Calculated properties

[r2SCAN+rVV10 with HSE06 band edges] 1L WS2 supported on TaSe2 (remark: this method failed a lab check: a barrier's change between two contacts, against spectra): Ec − EF at the interface = 1.666 eV, EF − Ev at the interface = 0.40 eV
[r2SCAN with HSE06 band edges] Cr3Si on Si(110), with segregated Se (remark: this method failed its lab check): Ec − EF at the interface = 0.32 eV, EF − Ev at the interface = 0.80 eV
[r2SCAN with HSE06 band edges] β-Ga2O3(100)–Zr3In interface (remark: this method failed its lab check): Ec − EF at the interface = 0.06 eV, EF − Ev at the interface = 4.12 eV
[r2SCAN+rVV10 with HSE06 band edges] WSe2(0001)/hexagonal MoS2(0001) heterostructure: band offset VBM(WSe2) − VBM(MoS2) = 0.63 eV, band offset CBM(WSe2) − CBM(MoS2) = 0.60 eV [measured: the interface of WSe2 with MoS2: valence band offset 0.83 eV (in size, atomically thin van der Waals heterostructure, micro-beam XPS and STM/STS), conduction band offset 0.76 eV (in size, atomically thin van der Waals heterostructure, micro-beam XPS and STM/STS)]
[r2SCAN+rVV10] Sr-terminated SrHfO3(010) (orthorhombic perovskite type)/Mg(0001) interface: equilibrium interfacial distance d0 = 2.66 Å
[r2SCAN+rVV10] Nb2O5(001)/InGaP2(100) [zincblende (110)]: work of separation per unit area = 0.56 J/m², shortest nearest-neighbor distance across the interface = 1.62 Å, interface dipole = 0.12 eV
[r²SCAN] crystalline Ta3AlN4 gate electrode on amorphous Al2O3, with 7 interfacial O atoms per nm² (remark: a learned potential made the glass): work function of the metal surface exposed by separating the interface = 5.756 eV
[r2SCAN+rVV10 with HSE06 band edges] rhombohedral BaTiO3(11-20)/BAs(110) heterostructure: band offset VBM(BaTiO3) − VBM(BAs) = -3.57 eV, band offset CBM(BaTiO3) − CBM(BAs) = -1.66 eV